1. gas-phase oxidative addition Ru(Me-amd)2(CO) + SiH2Cl2 → RuH(Me-amd)2(SiHCl2)(CO), Me-amd: N,N'-dimethylacetamidinate: ωB97X-D3(BJ) Hirshfeld atomic charge on ruthenium in reactant 1 0.47 e, length of the reacting Si–H bond in the second reactant 1.47 Å, Mayer bond order of the second reactant's reacting silicon–hydrogen bond 0.94, q(Si) (Hirshfeld, second reactant) 0.35 e